DFT results

Crystal	System	Functional	Center-to-ligand d_min(Hf–S) [angstrom]	Longest Hf–S distance from the central atom to a ligand [angstrom]	Narrowest S–Hf–S angle [degrees]	max. bond angle S-Hf-S [degrees]
gaseous Hf(SMe)4⁺	doublet, cation of: tetrakis(methanethiolato)hafnium	ωB97X-D3(BJ)	2.352	2.483	71	127